DFT results

Formula, Case, Functional, Remark, "Adsorption energy for molecular (undissociated) adsorption, negative if favorable [eV]"
w-CoO(0001) with a bridging OH density of 5.7 × 10¹⁴ cm⁻² (Co native oxide model), "tricarbonyl(trimethylenemethane)ruthenium adsorbed on a full inhibitor layer of acetylacetone (enol) (bound by Hacac + OH* → C5H7O2* + H2O; 2.8 per nm²), less one molecule per cell,, supercell area of 1.40 nm²", optB88-vdW//r²SCAN+rVV10, not checked against measurements; this method nearly closes the oxide's gap, -0.79